DFT results

crystal, symmetry, case, method, V/N [Å3/atom]
CaHgF4, P4/mmm, 1 + 1 superlattice, PET-MAD-S 1.6 (machine-learned potential), 13.9